First-principles data

We ran LAK on r2SCAN geometries on an O atom (bonded to 2 Ga and 1 Zn; 3.52 Å from the defect) at interstitial H (charge +1; as a hydroxyl; nearest metals Ga at 2.3 Å, Ga at 2.4 Å, Ga at 2.6 Å, Zn at 2.6 Å and Zn at 3.0 Å) in amorphous Ga-Zn oxide (Ga:Zn = 2:1) (remark: such values missed their lab check; a learned potential made the glass) and found that its quadrupole coupling C_Q of ¹⁷O is 5.58 MHz.

When an O atom (bonded to 3 In and 1 Ga at 1.99 to 2.25 Å) in amorphous InGaO_x (In/Ga = 2/1) (pristine, quenched model 4) is calculated with DFT (r2SCAN) (remark: such values missed their lab check; a learned potential made the glass), the quadrupole coupling C_Q of ¹⁷O is 2.52 MHz and the field-gradient asymmetry η is 0.67.

When an O atom (bonded to 1 In and 2 Ga; 3.64 Å from the defect) at interstitial H (charge +1; as a hydroxyl; nearest metals Ga at 2.5 Å, Ga at 2.5 Å, Ga at 2.8 Å, Ga at 2.8 Å and In at 3.0 Å) in amorphous InGaZnO_x (In/Ga/Zn molar ratio 1/4/1) is calculated with HSE06 on r2SCAN geometries (remark: such values missed their lab check; a learned potential made the glass), the quadrupole coupling C_Q of ¹⁷O is 4.92 MHz.

We ran LAK on r2SCAN geometries on an O atom (bonded to 1 In and 2 Ga; 2.70 Å from the defect) at an O vacancy holding two H (charge +2; as one H on metal and a hydroxyl; the missing O was bonded to 1 In and 2 Ga; nearest metals Ga at 1.9 Å, In at 1.9 Å, Ga at 3.1 Å, Ga at 3.2 Å and Ga at 3.6 Å) in amorphous In-Ga-Zn oxide (In:Ga:Zn = 2:3:1) (remark: such values missed their lab check; a learned potential made the glass; includes a lasting rearrangement of the glass) and found that its quadrupole coupling C_Q of ¹⁷O is 5.34 MHz.

When an O atom (bonded to 2 Ga and 2 Zn at 1.83 to 2.14 Å) in amorphous InGaZnO_x (In/Ga/Zn molar ratio 3/2/1) (pristine, quenched model 8) is calculated with HSE06 on r2SCAN geometries (remark: such values missed their lab check; a learned potential made the glass), the quadrupole coupling C_Q of ¹⁷O is 3.74 MHz.

When an O atom (neighbours Zn at 1.88 Å (which has 4 O), Zn at 1.91 Å (3 O), Zn at 1.97 Å (4 O); 2.32 Å from the defect) at an O vacancy with one H 3.4 Å away (charge -1; as H on metal; the missing O was bonded to 4 Zn; the metals nearest to the vacant site are In at 1.8 Å, Zn at 1.9 Å, Zn at 1.9 Å, Zn at 2.7 Å and Zn at 3.1 Å) in amorphous InZnO_x (In/Zn = 1/3) is calculated with LAK on r2SCAN geometries (remark: such values missed their lab check; a learned potential made the glass; it may ionize in a larger cell; metals trap two of the electrons, and in HSE06 such forms are almost never as stable as charge +1; the sign means little, as η is near 1), the quadrupole coupling C_Q of ¹⁷O is 4.83 MHz and the field-gradient asymmetry η is 0.90.

When an O atom (bonded to 2 Ga and 2 Zn; to 2 Ga and 1 Zn without the defect; 2.90 Å from the defect) at interstitial H (charge +1; as a hydroxyl; nearest metals Zn at 2.5 Å, Ga at 2.5 Å, Zn at 2.5 Å, Zn at 2.6 Å and Ga at 2.8 Å) in amorphous GaZnO_x (Ga/Zn = 1/1) is calculated with HSE06 on r2SCAN geometries (remark: such values missed their lab check; a learned potential made the glass; includes a lasting rearrangement of the glass), the quadrupole coupling C_Q of ¹⁷O is -2.75 MHz.

When an O atom (neighbours Zn at 1.86 Å (which has 3 O), Zn at 1.93 Å (4 O), Zn at 1.94 Å (4 O); 3.38 Å from the defect) at an O vacancy with one H 3.9 Å away (charge -1; as H on metal; the missing O was bonded to 2 In and 1 Zn; the metals nearest to the vacant site are Ga at 1.1 Å, Zn at 1.8 Å, Zn at 2.0 Å, In at 3.3 Å and Zn at 3.4 Å) in amorphous InGaZnO_x (In/Ga/Zn molar ratio 3/1/1) is calculated with LAK on r2SCAN geometries (remark: such values missed their lab check; a learned potential made the glass; it may ionize in a larger cell; metals trap two of the electrons, and in HSE06 such forms are almost never as stable as charge +1), the quadrupole coupling C_Q of ¹⁷O is 3.67 MHz and the field-gradient asymmetry η is 0.34.

We ran HSE06 on r2SCAN geometries on an O atom (bonded to 1 In, 2 Ga and 1 Zn; 2.95 Å from the defect) at an O vacancy with one H 2.3 Å away (charge -1; as H on metal; the missing O was bonded to 2 In and 1 Zn; the metals nearest to the vacant site are In at 1.6 Å, In at 1.8 Å, Zn at 2.3 Å, Zn at 2.8 Å and Zn at 3.3 Å) in amorphous In-Ga-Zn oxide (In:Ga:Zn = 2:1:2) (remark: such values missed their lab check; a learned potential made the glass; metals trap two of the electrons, and in HSE06 such forms are almost never as stable as charge +1) and found that its quadrupole coupling C_Q of ¹⁷O is -2.27 MHz.

We ran DFT (r2SCAN) on an O atom (bonded to 3 Ga at 1.84 to 2.07 Å) in amorphous Ga-Zn oxide (Ga:Zn = 5:1) (defect-free, quenched sample 7) (remark: such values missed their lab check; a learned potential made the glass) and found that its quadrupole coupling C_Q of ¹⁷O is 5.16 MHz and its field-gradient asymmetry η is 0.19.

We ran LAK on r2SCAN geometries on an O atom (neighbours Ga at 1.86 Å (which has 4 O), Ga at 1.89 Å (3 O), Zn at 1.91 Å (3 O); 2.85 Å from the defect) at an O vacancy with one H 3.8 Å away (charge -1; as H on metal; the missing O was bonded to 2 Ga and 1 Zn; the metals nearest to the vacant site are Zn at 1.7 Å, Ga at 1.8 Å, Zn at 2.1 Å, Zn at 2.4 Å and Zn at 2.8 Å) in amorphous GaZnO_x (Ga/Zn = 1/2) (remark: such values missed their lab check; a learned potential made the glass; metals trap two of the electrons, and in HSE06 such forms are almost never as stable as charge +1) and found that its quadrupole coupling C_Q of ¹⁷O is 3.81 MHz and its field-gradient asymmetry η is 0.71.

We ran HSE06 on r2SCAN geometries on an O atom (bonded to 4 In at 2.12 to 2.25 Å) in amorphous InZnO_x (In/Zn = 5/1) (pristine, quenched model 5) (remark: such values missed their lab check; a learned potential made the glass) and found that its quadrupole coupling C_Q of ¹⁷O is 2.47 MHz.

When an O atom (bonded to 3 Ga at 1.84 to 1.88 Å) in amorphous In-Ga oxide (In:Ga = 1:2) (defect-free, quenched sample 4) is calculated with DFT (r2SCAN) (remark: such values missed their lab check; a learned potential made the glass), the quadrupole coupling C_Q of ¹⁷O is 5.73 MHz and the field-gradient asymmetry η is 0.20.

We ran HSE06 on r2SCAN geometries on an O atom (bonded to 3 In and 1 Zn; 2.75 Å from the defect) (the higher in coupling of 2 such) at an O vacancy with one H 2.5 Å away (charge -1; as H on metal; the missing O was bonded to 2 In, 1 Ga and 1 Zn; the metals nearest to the vacant site are In at 1.8 Å, In at 1.9 Å, In at 2.7 Å, In at 3.3 Å and Ga at 3.6 Å) in amorphous In-Ga-Zn oxide (In:Ga:Zn = 5:1:3) (remark: such values missed their lab check; a learned potential made the glass; it may ionize in a larger cell; metals trap two of the electrons, and in HSE06 such forms are almost never as stable as charge +1) and found that its quadrupole coupling C_Q of ¹⁷O is 1.69 MHz.

When an O atom (bonded to 4 Zn; 3.54 Å from the defect) at an O vacancy holding one H (charge -1; as H on metal; the missing O was bonded to 4 Zn; nearest metals Zn at 1.6 Å, Zn at 1.7 Å, Zn at 1.7 Å, Zn at 2.2 Å and Zn at 3.5 Å) in amorphous GaZnO_x (Ga/Zn = 1/5) is calculated with HSE06 on r2SCAN geometries (remark: such values missed their lab check; a learned potential made the glass; metals trap two of the electrons, and in HSE06 such forms are almost never as stable as charge +1), the quadrupole coupling C_Q of ¹⁷O is -3.20 MHz.

We ran DFT (r2SCAN) on an O atom (bonded to 2 In and 2 Zn at 2.00 to 2.19 Å) in amorphous In-Ga-Zn oxide (In:Ga:Zn = 2:1:3) (defect-free, quenched sample 7) (remark: such values missed their lab check; a learned potential made the glass) and found that its quadrupole coupling C_Q of ¹⁷O is -3.07 MHz and its field-gradient asymmetry η is 0.85.